First-principles data

PBEsol run on 4H-silicon carbide (P63mc), C-site Y, 4H crystal, defect of charge +2 and spin 2S = 1, Y sitting off the k-type C lattice site (remark: from a small supercell, whose images affect the defect strongly) finished: distance from Y to Si (the nearest Si among the neighbors of Y and of its starting site) = 2.36 Å, stretching force constant between Y and Si (the nearest Si among the neighbors of Y and of its starting site) = 14.6 eV/Å², distance from Y to Si (the 2nd nearest Si among the neighbors of Y and of its starting site) = 2.37 Å, stretching force constant between Y and Si (the 2nd nearest Si among the neighbors of Y and of its starting site) = 16.9 eV/Å², distance from Y to C (the 2 nearest C among the neighbors of Y and of its starting site) = 2.45 Å, stretching force constant between Y and C (the 2 nearest C among the neighbors of Y and of its starting site) = 5.2 eV/Å²